Relaxed structures from a DFT study of a Si vacancy near the interface of SiO2 on the polar faces of 4H-SiC (model 3)

They can include metastable forms and reference structures, such as a clean host or a free molecule. Learned potentials proposed many of the starting structures, and made any amorphous part.

A periodic cell (C91H8O62Si118, charge -2), relaxed in r2SCAN:
279
Lattice="11.0972 0 0 -0.4268 11.089 0 -0.2774 0.1456 26.3739" pbc="T T T"
C 4.119 4.505 0.597
C 3.265 7.495 0.574
C 0.029 0.064 0.736
C 8.024 0.799 0.661
C 5.022 1.538 0.687
C 1.951 2.196 0.74
C 10.122 3.025 0.717
C 7.131 3.775 0.669
C 1.147 5.233 0.732
C 6.306 6.72 0.746
C 5.501 9.655 0.662
C 9.292 5.98 0.781
C 0.325 8.185 0.779
C 8.503 8.994 0.809
C 2.408 10.422 0.829
Si 3.708 2.762 1.232
Si 9.764 1.276 1.271
Si 6.73 2.039 1.306
Si 0.719 3.51 1.33
Si 8.844 4.256 1.319
Si 5.845 4.993 1.3
Si 2.858 5.75 1.259
Si 8.023 7.216 1.338
Si 5.004 7.952 1.293
Si 4.181 10.897 1.276
Si -0.111 6.469 1.364
Si 2.021 8.67 1.368
Si 10.222 9.457 1.402
Si 7.166 10.195 1.363
Si 1.618 0.556 1.613
C 9.722 1.29 3.187
C 6.719 2.035 3.187
C 3.713 2.774 3.152
C 0.739 3.512 3.217
C 8.848 4.251 3.205
C 5.851 4.994 3.182
C 2.876 5.744 3.165
C -0.104 6.474 3.241
C 8.01 7.23 3.216
C 5.001 7.954 3.183
C 2.031 8.68 3.248
C 7.157 10.177 3.227
C 4.16 10.902 3.184
C 10.169 9.439 3.271
C 1.606 0.557 3.397
Si 6.292 0.312 3.845
Si 8.432 2.523 3.835
Si 5.428 3.27 3.818
Si 2.45 4.015 3.827
Si 7.569 5.489 3.835
Si 4.575 6.229 3.828
Si 6.716 8.446 3.843
Si 3.335 1.062 3.885
Si 0.304 1.807 3.906
Si 10.559 4.75 3.861
Si 1.603 6.959 3.872
Si 9.719 7.71 3.88
Si 3.734 9.183 3.857
Si 0.759 9.901 3.945
Si 8.872 10.666 3.87
C 6.29 0.31 5.729
C 8.43 2.527 5.723
C 5.432 3.272 5.707
C 2.453 4.017 5.722
C 10.567 4.755 5.745
C 7.569 5.492 5.72
C 4.577 6.232 5.715
C 6.715 8.443 5.725
C 3.731 9.19 5.742
C 3.319 1.062 5.762
C 0.313 1.804 5.777
C 1.605 6.969 5.756
C 9.714 7.712 5.762
C 0.752 9.921 5.809
C 8.861 10.663 5.752
Si 6.715 2.04 6.349
Si 1.602 0.572 6.419
Si 9.707 1.299 6.389
Si 3.73 2.791 6.377
Si 0.752 3.529 6.398
Si 8.856 4.261 6.358
Si 5.856 5.001 6.351
Si 2.879 5.737 6.385
Si -0.101 6.481 6.398
Si 8 7.217 6.37
Si 5.007 7.952 6.368
Si 2.032 8.691 6.418
Si 10.136 9.434 6.422
Si 7.148 10.164 6.369
Si 4.159 10.91 6.388
C 6.712 2.039 8.214
C 3.72 2.79 8.246
C 8.863 4.269 8.222
C 5.853 5.004 8.223
C 8.005 7.223 8.242
C 5.004 7.953 8.236
C 7.147 10.158 8.24
C 1.596 0.578 8.301
C 9.709 1.294 8.251
C 0.755 3.528 8.273
C 2.875 5.742 8.262
C -0.096 6.492 8.275
C 2.024 8.703 8.292
C 10.138 9.442 8.303
C 4.148 10.91 8.257
Si 7.149 3.774 8.835
Si 7.996 0.8 8.857
Si 4.994 1.556 8.876
Si 10.134 3.022 8.883
Si 4.144 4.503 8.905
Si 1.172 5.251 8.939
Si 9.292 5.998 8.887
Si 6.297 6.732 8.87
Si 3.3 7.466 8.92
Si 8.433 8.937 8.926
Si 5.433 9.677 8.883
Si 2.442 10.431 8.949
Si 10.987 0.082 8.957
Si 2.031 2.302 8.957
Si 0.323 8.214 8.958
C 7.98 0.787 10.711
C 4.986 1.56 10.735
C 10.13 3.012 10.733
C 7.155 3.781 10.686
C 6.305 6.739 10.737
C 5.428 9.676 10.747
C 4.14 4.499 10.782
C 1.168 5.253 10.819
C 9.308 6.006 10.76
C 3.293 7.471 10.788
C 8.442 8.931 10.826
C 2.43 10.448 10.842
C 10.98 0.096 10.865
C 2.038 2.312 10.857
C 0.327 8.23 10.864
Si 6.706 2.047 11.274
Si 8.877 4.266 11.319
Si 5.862 5.006 11.308
Si 9.636 1.321 11.42
Si 8.012 7.181 11.438
Si 5.004 7.952 11.389
Si 7.13 10.163 11.387
Si 4.156 10.935 11.422
Si 1.6 0.619 11.544
Si 3.75 2.786 11.52
Si 0.728 3.529 11.498
Si 2.872 5.73 11.496
Si -0.087 6.488 11.475
Si 2.049 8.719 11.5
Si 10.141 9.462 11.522
C 6.715 2.04 13.075
C 8.881 4.298 13.137
C 5.858 5.024 13.116
C 4.254 10.883 13.243
C 9.498 1.299 13.312
C 0.548 3.467 13.283
C 2.921 5.848 13.311
C 5.032 7.934 13.254
C 7.124 10.14 13.255
C 3.952 2.678 13.429
C -0.071 6.501 13.379
C 8.019 7.146 13.357
C 2.063 8.758 13.421
C 1.499 0.697 13.452
C 10.144 9.486 13.468
Si 6.293 0.388 13.765
Si 8.261 2.694 13.841
Si 4.599 6.17 13.824
Si 6.726 8.392 13.828
Si 0.059 1.85 13.862
Si 5.66 3.34 13.896
Si 10.549 4.747 13.88
Si 7.526 5.303 13.875
Si 3.835 9.227 13.95
Si 1.673 6.974 13.995
Si 9.718 7.701 14.004
Si 8.749 10.675 13.979
Si 0.8 10.02 14.067
Si 2.773 1.75 14.459
C 7.16 3.758 15.112
O 6.451 0.613 15.389
O 4.878 5.985 15.449
O 10.825 1.748 15.485
O 10.26 4.804 15.535
H 9.691 7.67 15.489
O 6.695 8.287 15.461
O 3.36 0.691 15.608
O 2.051 2.784 15.623
O 4.194 9.138 15.6
O 8.435 10.653 15.625
O 1.744 7.129 15.663
O 0.993 10.031 15.731
H 7.172 3.742 16.196
Si 7.096 11.103 16.428
Si 5.525 8.756 16.473
Si 0.815 2.259 16.553
Si 1.922 11.033 16.625
Si 4.735 6.053 17.032
Si 10.587 4.764 17.097
Si 1.877 6.68 17.194
O 6.264 9.971 17.27
O 1.366 1 17.409
O 7.931 1.175 17.475
O 0.037 3.296 17.527
O 3.213 5.835 17.476
O 5.219 7.538 17.507
O 0.668 5.73 17.565
O 5.537 4.869 17.79
O 2.782 10.408 17.838
O 9.389 5.374 18.037
O 1.83 7.792 18.389
Si 7.608 1.644 18.953
O 7.022 3.147 19.02
Si 5.717 4.087 19.182
Si 9.667 6.182 19.427
O 10.531 7.573 19.434
Si 2.597 10.469 19.433
O 4.461 3.15 19.618
O 6.557 0.64 19.698
Si 0.938 8.151 19.692
O 8.996 1.623 19.799
O 1.175 9.763 19.849
O 3.075 0.893 20.049
O 8.205 6.589 19.984
O 3.848 9.578 19.978
O 5.971 5.186 20.348
O 10.453 5.118 20.39
O 5.938 7.847 20.518
Si 3.854 2.14 20.74
Si 6.803 6.504 20.767
O 1.406 7.563 21.149
Si 4.819 8.888 21.06
Si 6.292 0.564 21.302
Si 9.044 1.689 21.402
O 5.031 1.502 21.661
O 2.933 2.997 21.756
O 5.613 10.122 21.776
O 9.397 3.179 21.884
Si 10.376 4.46 21.854
O 10.13 0.659 22.005
O 7.604 1.213 22
O 2.808 5.644 22.105
O 3.872 8.049 22.063
O 7.151 6.342 22.349
Si 2.5 7.228 22.289
O 0.709 4.074 22.475
Si 2.313 4.199 22.633
O 9.698 5.553 22.817
O 8.733 9.641 23.25
Si 8.287 5.984 23.428
Si 9.497 11.06 23.444
O 2.023 7.583 23.84
O -0.131 11.019 24.112
O 2.73 4.15 24.215
O 8.665 7.283 24.294
Si 8.051 8.743 24.414
O 9.027 0.837 24.462
O 7.797 4.903 24.498
O 6.444 8.619 24.512
O 5.297 4.157 24.599
O 7.134 2.434 24.656
O 4.071 6.404 24.749
O 3.957 9.114 24.671
O 5.96 11.106 24.655
Si 3.164 7.733 25.042
Si 3.924 4.822 25.11
Si 7.588 0.998 25.188
Si 6.769 3.885 25.197
Si 5.38 9.679 25.186
Si 0.815 0.399 25.561
O 1.354 1.975 25.691
O 8.534 9.442 25.779
O 1.742 10.558 25.775
H 4.751 1.667 25.962
H 9.878 3.195 25.993
H 0.813 5.374 26.007
H 6.048 6.862 26.025
H 9.052 6.139 26.067
H 0.046 8.342 26.055

A periodic cell (C91H8O62Si118, charge -2), relaxed in r2SCAN:
279
Lattice="11.0972 0 0 -0.4268 11.089 0 -0.2774 0.1456 26.3739" pbc="T T T"
C 4.125 4.499 0.602
C 3.276 7.486 0.576
C 0.041 0.053 0.736
C 8.036 0.79 0.661
C 5.032 1.527 0.69
C 1.962 2.185 0.743
C 10.133 3.013 0.719
C 7.136 3.763 0.673
C 1.158 5.221 0.736
C 6.318 6.709 0.748
C 5.513 9.647 0.665
C 9.303 5.966 0.779
C 0.336 8.172 0.782
C 8.515 8.984 0.809
C 2.418 10.41 0.827
Si 3.719 2.753 1.234
Si 9.776 1.265 1.273
Si 6.74 2.027 1.31
Si 0.73 3.498 1.335
Si 8.853 4.243 1.319
Si 5.854 4.984 1.306
Si 2.867 5.741 1.265
Si 8.036 7.203 1.338
Si 5.017 7.941 1.294
Si 4.191 10.886 1.277
Si -0.101 6.455 1.366
Si 2.032 8.658 1.369
Si 10.234 9.445 1.404
Si 7.18 10.184 1.363
Si 1.629 0.545 1.613
C 9.737 1.275 3.19
C 6.734 2.02 3.19
C 3.727 2.76 3.155
C 0.753 3.497 3.221
C 8.862 4.235 3.206
C 5.866 4.979 3.187
C 2.889 5.73 3.169
C -0.091 6.457 3.243
C 8.025 7.213 3.218
C 5.016 7.939 3.183
C 2.044 8.664 3.249
C 7.173 10.162 3.228
C 4.174 10.886 3.184
C 10.183 9.424 3.274
C 1.619 0.543 3.398
Si 6.307 0.295 3.846
Si 8.448 2.508 3.838
Si 5.442 3.254 3.821
Si 2.464 4 3.832
Si 7.585 5.471 3.84
Si 4.589 6.213 3.832
Si 6.732 8.429 3.844
Si 3.349 1.047 3.885
Si 0.319 1.792 3.91
Si 10.573 4.734 3.866
Si 1.616 6.942 3.874
Si 9.734 7.693 3.882
Si 3.748 9.166 3.857
Si 0.774 9.886 3.946
Si 8.887 10.652 3.875
C 6.309 0.289 5.727
C 8.449 2.508 5.727
C 5.449 3.251 5.709
C 2.47 3.997 5.727
C 7.591 5.468 5.729
C 4.594 6.211 5.719
C 6.734 8.422 5.725
C 3.748 9.168 5.739
C 3.337 1.042 5.761
C 0.331 1.787 5.782
C 10.584 4.735 5.753
C 1.619 6.948 5.757
C 9.732 7.69 5.765
C 0.769 9.903 5.809
C 8.88 10.648 5.76
Si 6.733 2.018 6.349
Si 1.622 0.554 6.42
Si 9.726 1.287 6.399
Si 3.748 2.77 6.381
Si 0.769 3.511 6.406
Si 8.879 4.235 6.375
Si 5.875 4.979 6.355
Si 2.894 5.716 6.39
Si -0.083 6.459 6.406
Si 8.019 7.195 6.373
Si 5.025 7.931 6.368
Si 2.048 8.669 6.413
Si 10.154 9.412 6.421
Si 7.166 10.143 6.37
Si 4.178 10.887 6.383
C 6.734 2.013 8.21
C 3.741 2.766 8.248
C 8.894 4.235 8.25
C 5.876 4.978 8.223
C 8.026 7.195 8.244
C 5.024 7.928 8.236
C 7.168 10.132 8.241
C 4.169 10.882 8.245
C 1.616 0.558 8.302
C 9.733 1.284 8.269
C 0.779 3.508 8.287
C 2.889 5.72 8.266
C -0.076 6.463 8.288
C 2.04 8.675 8.283
C 10.156 9.413 8.299
Si 7.168 3.744 8.84
Si -0.094 0.051 8.945
Si 8.017 0.775 8.857
Si 5.016 1.526 8.872
Si 10.183 3.002 8.933
Si 4.163 4.484 8.908
Si 9.31 5.972 8.898
Si 6.316 6.705 8.87
Si 3.318 7.444 8.92
Si 8.452 8.908 8.926
Si 5.451 9.65 8.882
Si 2.465 10.399 8.928
Si 2.055 2.287 8.966
Si 1.194 5.223 8.96
Si 0.342 8.187 8.959
C 8.009 0.754 10.707
C 5.009 1.521 10.717
C 7.175 3.741 10.688
C 6.323 6.709 10.734
C 5.448 9.643 10.749
C 10.201 2.992 10.836
C 4.152 4.489 10.768
C 9.321 5.974 10.769
C 3.308 7.451 10.782
C 8.461 8.895 10.828
C 2.452 10.406 10.809
C -0.533 11.144 10.838
C 2.065 2.288 10.87
C 1.185 5.226 10.858
C 0.342 8.198 10.866
Si 6.723 2.003 11.271
Si 8.886 4.236 11.328
Si 5.87 4.975 11.305
Si 9.661 1.273 11.423
Si 8.021 7.147 11.446
Si 5.019 7.915 11.389
Si 7.151 10.127 11.38
Si 4.176 10.893 11.39
Si 1.612 0.563 11.466
Si 3.792 2.785 11.546
Si 2.891 5.723 11.524
Si -0.082 6.464 11.488
Si 2.062 8.689 11.502
Si 10.157 9.429 11.521
Si 0.841 3.52 11.604
C 6.739 1.973 13.068
C 8.867 4.25 13.136
C 5.843 4.978 13.105
C 7.118 10.086 13.247
C 1.584 0.599 13.339
C 9.536 1.238 13.303
C 2.876 5.827 13.313
C 5.037 7.875 13.251
C 4.175 10.851 13.26
C 3.909 2.704 13.353
C -0.087 6.485 13.386
C 8.018 7.103 13.367
C 2.057 8.735 13.434
C 10.149 9.46 13.476
Si 6.297 0.324 13.743
C 0.534 3.436 13.677
Si 8.256 2.636 13.848
Si 5.592 3.259 13.818
Si 4.559 6.112 13.81
Si 6.718 8.336 13.831
Si 3.381 1.099 13.88
Si 0.109 1.649 13.884
Si 7.487 5.247 13.886
Si 3.842 9.144 13.937
Si 10.416 4.807 13.951
Si 1.676 6.952 13.987
Si 9.708 7.688 14.013
Si 8.737 10.622 13.979
Si 0.821 9.999 14.067
O 1.395 3.458 15.01
C 7.12 3.698 15.09
O 6.423 0.533 15.37
O 4.851 5.959 15.44
O 3.498 0.845 15.507
O -0.196 1.505 15.495
O 10.008 5.021 15.546
H 9.689 7.696 15.496
O 6.687 8.25 15.467
O 4.19 9.118 15.591
O 8.414 10.616 15.621
O 1.707 7.164 15.66
O 1.042 10.267 15.72
H 7.098 3.682 16.175
Si 0.727 2.56 16.28
Si 7.071 11.061 16.423
Si 2.413 0.259 16.524
Si 5.511 8.72 16.472
Si 4.68 6.029 17.016
O 1.714 1.616 17.144
Si 10.43 4.909 17.084
Si 1.833 6.7 17.186
O -0.191 3.384 17.342
O 6.251 9.93 17.279
O 7.887 1.156 17.451
O 0.585 5.782 17.544
O 3.15 5.816 17.454
O 5.17 7.51 17.503
O 5.491 4.856 17.779
O 2.682 10.666 17.814
O 9.287 5.515 18.076
O 1.822 7.814 18.386
Si 7.588 1.649 18.926
O 7.03 3.165 18.993
Si 5.725 4.105 19.174
O 10.513 7.666 19.43
Si 2.572 10.566 19.407
Si 9.632 6.292 19.466
O 4.472 3.184 19.645
O 6.513 0.683 19.687
Si 0.931 8.211 19.682
O 8.982 1.588 19.763
O 1.169 9.822 19.819
O 3.831 9.641 19.892
O 3.047 0.951 20.108
O 8.202 6.718 20.076
O 6.01 5.218 20.318
O 10.437 5.198 20.379
O 5.874 7.878 20.5
Si 3.85 2.194 20.772
Si 6.768 6.562 20.784
Si 4.77 8.949 21.009
O 1.368 7.623 21.15
Si 6.275 0.608 21.295
Si 9.05 1.68 21.364
O 5.032 1.558 21.688
O 5.572 10.165 21.745
O 2.925 3.06 21.774
O 9.427 3.175 21.804
Si 10.353 4.492 21.823
O 10.129 0.655 21.989
O 7.608 1.228 21.979
O 3.813 8.143 22.027
O 2.798 5.704 22.095
Si 2.472 7.285 22.281
O 7.07 6.387 22.377
O 0.69 4.15 22.463
Si 2.293 4.264 22.634
O 9.613 5.535 22.788
O 8.746 9.641 23.247
Si 8.228 6 23.426
Si 9.505 11.063 23.434
O 2.025 7.603 23.847
O -0.123 11.029 24.104
O 2.697 4.203 24.218
O 8.667 7.283 24.287
Si 8.063 8.746 24.413
O 9.033 0.836 24.454
O 7.736 4.933 24.506
O 6.456 8.627 24.511
O 5.267 4.112 24.608
O 7.156 2.439 24.654
O 4.086 6.406 24.748
O 3.968 9.113 24.674
O 5.964 11.111 24.658
Si 3.175 7.733 25.044
Si 3.916 4.825 25.114
Si 7.598 0.998 25.187
Si 6.749 3.876 25.202
Si 5.39 9.68 25.188
Si 0.825 0.393 25.559
O 1.367 1.967 25.693
O 8.551 9.437 25.781
O 1.748 10.547 25.774
H 4.762 1.657 25.965
H 9.891 3.182 25.995
H 0.827 5.36 26.011
H 6.061 6.85 26.027
H 9.065 6.125 26.065
H 0.056 8.329 26.058

A periodic cell (C91H8O62Si118, charge -2), relaxed in r2SCAN:
279
Lattice="11.0972 0 0 -0.4268 11.089 0 -0.2774 0.1456 26.3739" pbc="T T T"
C 4.122 4.505 0.594
C 3.27 7.496 0.574
C 0.035 0.064 0.737
C 8.03 0.799 0.661
C 5.028 1.538 0.687
C 1.956 2.196 0.74
C 10.128 3.025 0.717
C 7.136 3.775 0.669
C 1.152 5.234 0.732
C 6.311 6.72 0.746
C 5.506 9.655 0.662
C 9.297 5.981 0.78
C 0.331 8.187 0.779
C 8.508 8.993 0.809
C 2.414 10.422 0.83
Si 3.714 2.763 1.231
Si 9.77 1.277 1.271
Si 6.736 2.039 1.306
Si 0.724 3.511 1.33
Si 8.849 4.256 1.317
Si 5.849 4.993 1.299
Si 2.864 5.751 1.258
Si 8.028 7.216 1.339
Si 5.01 7.952 1.293
Si 4.187 10.897 1.277
Si -0.106 6.47 1.363
Si 2.027 8.671 1.368
Si 10.227 9.458 1.402
Si 7.172 10.195 1.362
Si 1.624 0.557 1.613
C 9.729 1.291 3.188
C 6.726 2.036 3.188
C 3.721 2.775 3.153
C 0.746 3.514 3.217
C 8.855 4.253 3.204
C 5.858 4.995 3.182
C 2.883 5.746 3.164
C -0.098 6.475 3.24
C 8.016 7.232 3.217
C 5.007 7.956 3.183
C 2.038 8.682 3.248
C 7.164 10.178 3.227
C 4.168 10.903 3.186
C 10.176 9.442 3.272
C 1.613 0.559 3.398
Si 6.299 0.313 3.848
Si 8.439 2.525 3.835
Si 5.435 3.271 3.819
Si 2.458 4.017 3.827
Si 7.576 5.491 3.835
Si 4.582 6.231 3.828
Si 6.723 8.448 3.844
Si 3.342 1.063 3.886
Si 0.311 1.809 3.906
Si 10.566 4.752 3.86
Si 1.61 6.96 3.87
Si 9.726 7.713 3.879
Si 3.741 9.185 3.858
Si 0.766 9.903 3.945
Si 8.878 10.668 3.872
C 6.299 0.312 5.732
C 8.438 2.53 5.724
C 5.442 3.274 5.709
C 2.463 4.019 5.721
C 10.575 4.758 5.745
C 7.578 5.495 5.72
C 4.587 6.236 5.716
C 6.723 8.448 5.728
C 3.739 9.193 5.744
C 3.328 1.064 5.764
C 0.322 1.806 5.777
C 1.612 6.972 5.754
C 9.721 7.716 5.761
C 0.759 9.923 5.81
C 8.869 10.666 5.755
Si 1.611 0.574 6.42
Si 9.715 1.303 6.389
Si 6.724 2.041 6.354
Si 3.741 2.792 6.379
Si 0.761 3.532 6.394
Si 8.864 4.263 6.358
Si 5.866 5.004 6.352
Si 2.888 5.74 6.381
Si -0.094 6.485 6.395
Si 8.008 7.221 6.37
Si 5.016 7.957 6.372
Si 2.039 8.693 6.417
Si 10.144 9.437 6.423
Si 7.156 10.168 6.376
Si 4.169 10.912 6.391
C 6.723 2.04 8.22
C 3.734 2.792 8.248
C 8.871 4.272 8.223
C 5.863 5.008 8.223
C 8.014 7.228 8.242
C 5.015 7.96 8.243
C 1.607 0.579 8.303
C 9.72 1.3 8.251
C 0.766 3.533 8.27
C 2.885 5.747 8.256
C -0.089 6.499 8.271
C 2.032 8.705 8.291
C 10.146 9.447 8.304
C 7.156 10.164 8.251
C 4.158 10.912 8.26
Si 7.156 3.775 8.838
Si 8.013 0.806 8.873
Si 5.006 1.555 8.885
Si 10.146 3.026 8.878
Si 4.153 4.509 8.903
Si 1.181 5.261 8.926
Si 9.299 6.003 8.884
Si 6.307 6.736 8.87
Si 3.309 7.47 8.919
Si 8.443 8.941 8.931
Si 5.443 9.684 8.897
Si 2.454 10.43 8.948
Si 10.993 0.088 8.96
Si 2.045 2.306 8.953
Si 0.33 8.22 8.959
C 8.013 0.798 10.73
C 4.999 1.555 10.746
C 10.14 3.024 10.732
C 7.161 3.779 10.688
C 6.317 6.744 10.736
C 4.148 4.513 10.773
C 1.173 5.267 10.804
C 9.312 6.013 10.755
C 3.303 7.476 10.788
C 8.454 8.936 10.832
C 5.44 9.684 10.772
C 2.442 10.441 10.841
C -0.11 0.103 10.864
C 2.05 2.317 10.852
C 0.332 8.235 10.867
Si 6.723 2.042 11.288
Si 8.879 4.274 11.313
Si 5.87 5.01 11.306
Si 0.741 3.541 11.44
Si 8.02 7.188 11.441
Si 5.016 7.949 11.391
Si 7.154 10.175 11.399
Si 4.163 10.927 11.429
Si 1.598 0.611 11.521
Si 9.677 1.344 11.473
Si 3.769 2.813 11.541
Si 2.875 5.737 11.486
Si -0.089 6.497 11.469
Si 2.054 8.712 11.507
Si 10.15 9.473 11.533
C 6.746 2.013 13.092
C 8.88 4.303 13.125
C 5.866 5.017 13.111
C 0.478 3.503 13.233
C 2.899 5.843 13.302
C 5.041 7.914 13.253
C 7.149 10.149 13.264
C 4.183 10.896 13.317
C 1.616 0.633 13.41
C 9.614 1.373 13.363
C 3.962 2.698 13.399
C -0.085 6.52 13.374
C 8.025 7.151 13.36
C 2.067 8.728 13.438
C 10.155 9.501 13.483
Si 6.319 0.36 13.775
Si 4.594 6.144 13.82
Si 6.738 8.393 13.837
Si 8.306 2.688 13.855
Si 5.65 3.325 13.874
Si 10.507 4.799 13.894
Si 7.522 5.302 13.882
Si 3.359 1.093 14.006
Si 1.655 6.948 14.007
Si 9.713 7.724 14.011
Si 3.843 9.162 13.958
Si 8.793 10.73 14.017
Si 0.817 10.007 14.071
Si 0.398 1.933 14.175
C 7.169 3.757 15.104
O 6.426 0.581 15.401
O 4.869 5.968 15.443
O 1.387 2.784 15.479
O 10.212 4.811 15.533
H 9.692 7.676 15.495
O 6.679 8.266 15.467
O 3.38 0.837 15.643
O 10.678 1.304 15.577
O 4.181 9.103 15.607
O 8.378 10.569 15.635
O 1.671 7.037 15.681
O 1.058 10.1 15.726
H 7.161 3.739 16.189
Si 7.069 11.065 16.443
Si 5.511 8.724 16.486
Si 0.498 2.109 16.64
Si 1.939 11.145 16.625
Si 4.739 6.019 17.029
Si 10.503 4.689 17.105
Si 1.84 6.537 17.198
O 6.229 9.943 17.291
O 1.385 1.053 17.496
O 7.912 1.145 17.476
O 3.226 5.78 17.474
O 5.214 7.502 17.515
O 10.71 3.139 17.551
O 0.737 5.448 17.567
O 5.558 4.842 17.782
O 2.806 10.468 17.815
O 9.374 5.469 18.002
O 1.761 7.674 18.368
Si 7.607 1.627 18.953
O 7.039 3.138 19.03
Si 5.724 4.067 19.179
Si 9.638 6.201 19.428
O 10.502 7.587 19.448
Si 2.608 10.468 19.408
O 4.469 3.126 19.61
O 6.543 0.639 19.703
Si 0.926 8.125 19.677
O 8.996 1.582 19.797
O 1.193 9.733 19.792
O 3.852 9.558 19.941
O 8.183 6.589 20.004
O 3.079 0.871 20.077
O 5.957 5.171 20.346
O 10.427 5.111 20.361
O 5.917 7.834 20.528
Si 3.856 2.131 20.744
Si 6.779 6.491 20.778
O 1.389 7.561 21.147
Si 4.804 8.887 21.051
Si 6.287 0.563 21.307
Si 9.047 1.67 21.397
O 5.036 1.511 21.675
O 2.931 3.003 21.746
Si 10.367 4.457 21.829
O 5.594 10.122 21.772
O 9.402 3.165 21.864
O 10.137 0.65 22.008
O 7.609 1.198 22.003
O 2.809 5.653 22.1
O 3.847 8.069 22.06
Si 2.486 7.233 22.287
O 7.121 6.323 22.361
O 0.706 4.09 22.452
Si 2.311 4.205 22.622
O 9.679 5.546 22.789
O 8.737 9.637 23.252
Si 8.278 5.976 23.422
Si 9.502 11.055 23.447
O 2.018 7.583 23.842
O -0.127 11.015 24.115
O 2.729 4.153 24.205
O 8.665 7.276 24.282
Si 8.054 8.736 24.413
O 9.031 0.835 24.464
O 7.806 4.896 24.502
O 6.448 8.616 24.513
O 5.3 4.158 24.598
O 7.133 2.43 24.656
O 4.071 6.404 24.746
O 3.959 9.113 24.671
O 5.965 11.102 24.654
Si 3.164 7.733 25.039
Si 3.924 4.821 25.104
Si 7.592 0.996 25.187
Si 6.771 3.882 25.196
Si 5.383 9.677 25.185
Si 0.821 0.4 25.562
O 1.359 1.975 25.691
O 8.542 9.433 25.779
O 1.748 10.56 25.776
H 4.758 1.667 25.963
H 9.884 3.196 25.993
H 0.819 5.374 26.007
H 6.053 6.863 26.026
H 9.056 6.14 26.066
H 0.052 8.345 26.056
